Simulation summary

[PBE+D3(BJ)] ordered GaTe0.5Se0.5 in P3m1, 2D form, 3 ML (remark: doubtful): electron affinity = 4.40 eV
[PBEsol+D3(BJ)] fluorite CdF2 in Fm-3m, (111) surface, 12.7 Å film: electron affinity = 5.43 eV [observed: CdF2 (fluorite, Fm-3m): electron affinity 4 eV (single crystal, photoemission yield)]
[r²SCAN] alpha-CuInSe2 (110) surface, 8.3-Å-thick slab: electron affinity = 4.37 eV [observed: CuInSe2 (chalcopyrite, I-42d): electron affinity 4.58 eV (300 K)]
[HSE06@PBE] hexagonal diamond (C), (0001) facet, slab thickness 6.2 Å, H-passivated: electron affinity = 0.76 eV